LAK on r2SCAN geometries gives a Zn atom (neighbours O at 1.89, 1.90 and 1.92 Å; nearest metal Zn at 2.89 Å; 2.37 Å from the defect) at interstitial H (charge 0; as H on metal; nearest metals Zn at 1.8 Å, Zn at 2.4 Å, Ga at 2.4 Å, In at 2.5 Å and In at 2.9 Å) in non-crystalline InGaZnO$_{4}$ (remark: a learned potential made the glass; this form is never the stable one in HSE06) a s-channel spin population in the atom's projector augmented-wave sphere of -0.003 electrons, a p contribution to the atom's net spin in its projector augmented-wave (PAW) sphere of -0.003 electrons and a local d spin magnetization in the PAW sphere of 0.007 electrons.

HSE06 on r2SCAN geometries predicts that a Zn atom (neighbours O at 1.93, 1.98, 2.01 and 2.11 Å; H at 1.67 Å; nearest metal In at 2.95 Å; 1.67 Å from the defect) at interstitial H (charge 0; as H on metal; nearest metals Zn at 1.7 Å, Zn at 1.7 Å, Zn at 2.4 Å, Zn at 2.5 Å and Zn at 2.9 Å) in amorphous indium zinc oxide with an atomic In:Zn ratio of 1:5 (remark: a learned potential made the glass; the structure isn't a minimum in HSE06; this form is never the stable one in HSE06) has a s-channel spin population in the atom's projector augmented-wave sphere of -0.012 electrons, a p contribution to the atom's net spin in its projector augmented-wave (PAW) sphere of 0.003 electrons and a local d spin magnetization in the PAW sphere of 0.074 electrons.

HSE06 on r2SCAN geometries predicts that an In atom (neighbours O at 2.08, 2.11, 2.17, 2.21, 2.28 and 2.47 Å; nearest metal Zn at 3.15 Å; 5.01 Å from the defect) at an O vacancy (charge +1; the missing O was bonded to 3 Ga; nearest metals Ga at 1.7 Å, Ga at 2.0 Å, Ga at 2.1 Å, Ga at 2.8 Å and Ga at 3.4 Å) in amorphous In-Ga-Zn oxide (In:Ga:Zn = 1:4:1) (remark: a learned potential made the glass; this form is never the stable one in HSE06) has a s-channel spin population in the atom's projector augmented-wave sphere of 0.006 electrons, a p contribution to the atom's net spin in its projector augmented-wave (PAW) sphere of 0.002 electrons and a local d spin magnetization in the PAW sphere of 0.001 electrons.

DFT-r2SCAN predicts that a Zn atom (neighbours O at 1.90, 1.93 and 2.00 Å; nearest metal Zn at 2.94 Å; 2.0 Å from the defect) at an O vacancy (charge +1; the missing O was bonded to 1 Ga and 2 Zn; nearest metals Ga at 1.8 Å, Zn at 2.0 Å, Zn at 2.2 Å, In at 2.9 Å and Ga at 3.4 Å) in non-crystalline In–Ga–Zn oxide with [In]:[Ga]:[Zn] = 5:1:3 (remark: a learned potential made the glass; this form is never the stable one in HSE06) has a s-channel spin population in the atom's projector augmented-wave sphere of 0.024 electrons, a p contribution to the atom's net spin in its projector augmented-wave (PAW) sphere of 0.032 electrons and a local d spin magnetization in the PAW sphere of 0.007 electrons.

DFT-r2SCAN gives an O atom (neighbours Zn at 1.94 Å (which has 4 O), Zn at 1.95 Å (4 O), Zn at 2.02 Å (4 O), In at 2.30 Å (4 O); 3.5 Å from the defect) at an O vacancy (charge +1; the missing O was bonded to 1 In and 3 Zn; nearest metals In at 2.2 Å, Zn at 2.4 Å, Zn at 2.5 Å, Zn at 2.6 Å and Zn at 3.3 Å) in amorphous indium zinc oxide with an atomic In:Zn ratio of 1:2 (remark: a learned potential made the glass; the structure isn't a minimum in HSE06; it may ionize in a larger cell; this form is never the stable one in HSE06) a s-channel spin population in the atom's projector augmented-wave sphere of 0.007 electrons and a p contribution to the atom's net spin in its projector augmented-wave (PAW) sphere of 0.061 electrons.

LAK on r2SCAN geometries predicts that an O atom (neighbours Zn at 1.92 Å (which has 4 O), Ga at 2.12 Å (4 O), In at 2.15 Å (6 O), In at 2.25 Å (6 O); 2.8 Å from the defect) at an O vacancy (charge +1; the missing O was bonded to 1 In and 2 Ga; nearest metals Ga at 1.9 Å, In at 2.6 Å, Ga at 2.8 Å, In at 3.2 Å and Ga at 3.5 Å) in non-crystalline In–Ga–Zn oxide with [In]:[Ga]:[Zn] = 2:3:1 (remark: a learned potential made the glass; it may ionize in a larger cell; this form is never the stable one in HSE06) has a s-channel spin population in the atom's projector augmented-wave sphere of 0.009 electrons and a p contribution to the atom's net spin in its projector augmented-wave (PAW) sphere of 0.029 electrons.

LAK on r2SCAN geometries gives an O atom (neighbours Ga at 1.84 Å (which has 3 O), Ga at 1.88 Å (4 O), Zn at 1.97 Å (4 O); 2.86 Å from the defect) at an O vacancy holding one H (charge 0; as H on metal; the missing O was bonded to 3 Ga; nearest metals Ga at 1.7 Å, Ga at 1.9 Å, Ga at 2.2 Å, Zn at 3.1 Å and Ga at 3.1 Å) in amorphous gallium zinc oxide with an atomic Ga:Zn ratio of 2:1 (remark: a learned potential made the glass; this form is never the stable one in HSE06) a s-channel spin population in the atom's projector augmented-wave sphere of 0.007 electrons and a p contribution to the atom's net spin in its projector augmented-wave (PAW) sphere of 0.068 electrons.

HSE06 on r2SCAN geometries predicts that an H atom (neighbours Zn at 1.67 Å (which has 2 O), Zn at 1.77 Å (4 O); nearest O at 2.30 and 2.66 Å) at an O vacancy holding two H (charge +1; as two H on metals; the missing O was bonded to 4 Zn; nearest metals Zn at 1.7 Å, Zn at 2.0 Å, Zn at 2.5 Å, Zn at 3.2 Å and Zn at 3.5 Å) in amorphous indium zinc oxide with an atomic In:Zn ratio of 1:3 (remark: a learned potential made the glass; the structure isn't a minimum in HSE06; this form is never the stable one in HSE06) has a s-channel spin population in the atom's projector augmented-wave sphere of 0.137 electrons.

DFT-r2SCAN predicts that an In atom (neighbours O at 2.01, 2.07, 2.08 and 2.13 Å; nearest metal In at 3.19 Å; 2.87 Å from the defect) at an O vacancy (charge +1; the missing O was bonded to 3 In and 1 Zn; nearest metals In at 1.7 Å, Zn at 2.4 Å, In at 2.7 Å, In at 2.9 Å and In at 2.9 Å) in amorphous indium zinc oxide with an atomic In:Zn ratio of 5:1 (remark: a learned potential made the glass; it may ionize in a larger cell; this form is never the stable one in HSE06) has a s-channel spin population in the atom's projector augmented-wave sphere of 0.006 electrons, a p contribution to the atom's net spin in its projector augmented-wave (PAW) sphere of -0.001 electrons and a local d spin magnetization in the PAW sphere of 0.000 electrons.

DFT-r2SCAN predicts that an In atom (neighbours O at 2.10, 2.13, 2.13, 2.20, 2.26 and 2.34 Å; nearest metal Zn at 3.07 Å; 4.94 Å from the defect) at an O vacancy (charge +1; the missing O was bonded to 1 In and 2 Zn; nearest metals Zn at 1.8 Å, In at 1.8 Å, Zn at 1.9 Å, Ga at 3.5 Å and Ga at 3.7 Å) in non-crystalline In–Ga–Zn oxide with [In]:[Ga]:[Zn] = 1:2:1 (remark: a learned potential made the glass; this form is never the stable one in HSE06) has a s-channel spin population in the atom's projector augmented-wave sphere of 0.002 electrons, a p contribution to the atom's net spin in its projector augmented-wave (PAW) sphere of 0.001 electrons and a local d spin magnetization in the PAW sphere of 0.000 electrons.

LAK on r2SCAN geometries gives an In atom (neighbours O at 2.11, 2.21, 2.22, 2.51 and 2.60 Å; nearest metal Zn at 3.08 Å; 1.88 Å from the defect) with the most spin in its sphere at an O vacancy (charge +1; the missing O was bonded to 4 In; nearest metals In at 1.9 Å, In at 2.2 Å, In at 2.7 Å, In at 2.7 Å and Zn at 3.1 Å) in amorphous indium zinc oxide with an atomic In:Zn ratio of 1:1 (remark: a learned potential made the glass; it may ionize in a larger cell; this form is never the stable one in HSE06) a s-channel spin population in the atom's projector augmented-wave sphere of 0.127 electrons, a p contribution to the atom's net spin in its projector augmented-wave (PAW) sphere of 0.060 electrons and a local d spin magnetization in the PAW sphere of 0.000 electrons.

HSE06 on r2SCAN geometries gives a Ga atom (neighbours O at 1.84, 1.86, 1.87 and 1.89 Å; nearest metal Ga at 3.08 Å; 4.4 Å from the defect) at an O vacancy (charge +1; the missing O was bonded to 1 In and 2 Ga; nearest metals Ga at 1.6 Å, Ga at 1.7 Å, In at 2.6 Å, Ga at 3.3 Å and In at 3.7 Å) in amorphous indium gallium oxide with an atomic In:Ga ratio of 1:5 (remark: a learned potential made the glass; this form is never the stable one in HSE06) a s-channel spin population in the atom's projector augmented-wave sphere of 0.004 electrons, a p contribution to the atom's net spin in its projector augmented-wave (PAW) sphere of 0.005 electrons and a local d spin magnetization in the PAW sphere of 0.001 electrons.

HSE06 on r2SCAN geometries gives a Ga atom (neighbours O at 1.82, 1.85 and 1.87 Å; nearest metal In at 3.10 Å; 1.72 Å from the defect) with the most spin in its sphere at an O vacancy (charge +1; the missing O was bonded to 1 In, 1 Ga and 1 Zn; nearest metals Ga at 1.7 Å, In at 2.3 Å, Zn at 2.4 Å, In at 2.9 Å and Zn at 3.2 Å) in non-crystalline In–Ga–Zn oxide with [In]:[Ga]:[Zn] = 4:2:3 (remark: a learned potential made the glass; it may ionize in a larger cell; this form is never the stable one in HSE06) a s-channel spin population in the atom's projector augmented-wave sphere of 0.091 electrons, a p contribution to the atom's net spin in its projector augmented-wave (PAW) sphere of 0.095 electrons and a local d spin magnetization in the PAW sphere of 0.010 electrons.

DFT-r2SCAN gives an In atom (neighbours O at 2.01, 2.07, 2.08 and 2.09 Å; nearest metal Zn at 3.07 Å; 2.09 Å from the defect) at an O vacancy (charge +1; the missing O was bonded to 2 In and 1 Zn; nearest metals In at 2.0 Å, In at 2.1 Å, Zn at 2.3 Å, Zn at 2.9 Å and Ga at 3.6 Å) in non-crystalline In–Ga–Zn oxide with [In]:[Ga]:[Zn] = 2:1:2 (remark: a learned potential made the glass; it may ionize in a larger cell; this form is never the stable one in HSE06) a s-channel spin population in the atom's projector augmented-wave sphere of 0.023 electrons, a p contribution to the atom's net spin in its projector augmented-wave (PAW) sphere of 0.019 electrons and a local d spin magnetization in the PAW sphere of 0.008 electrons.

DFT-r2SCAN gives an In atom (neighbours O at 2.03, 2.11, 2.21 and 2.62 Å; nearest metal Ga at 3.37 Å; 1.85 Å from the defect) with the most spin in its sphere at an O vacancy (charge +1; the missing O was bonded to 2 In and 1 Ga; nearest metals In at 1.8 Å, In at 2.1 Å, Ga at 2.3 Å, In at 3.0 Å and Ga at 3.4 Å) in non-crystalline In–Ga–Zn oxide with [In]:[Ga]:[Zn] = 3:2:1 (remark: a learned potential made the glass; it may ionize in a larger cell; this form is never the stable one in HSE06) a s-channel spin population in the atom's projector augmented-wave sphere of 0.141 electrons, a p contribution to the atom's net spin in its projector augmented-wave (PAW) sphere of 0.087 electrons and a local d spin magnetization in the PAW sphere of 0.000 electrons.

DFT-r2SCAN gives a Zn atom (neighbours O at 1.94, 1.95, 1.98 and 2.04 Å; nearest metal Zn at 2.76 Å; 2.41 Å from the defect) at interstitial H (charge 0; as H on metal; nearest metals Zn at 1.8 Å, Zn at 2.3 Å, Zn at 2.4 Å, Ga at 2.7 Å and Ga at 2.8 Å) in amorphous gallium zinc oxide with an atomic Ga:Zn ratio of 1:2 (remark: a learned potential made the glass; the structure isn't a minimum in HSE06; this form is never the stable one in HSE06) a s-channel spin population in the atom's projector augmented-wave sphere of -0.002 electrons, a p contribution to the atom's net spin in its projector augmented-wave (PAW) sphere of -0.002 electrons and a local d spin magnetization in the PAW sphere of 0.007 electrons.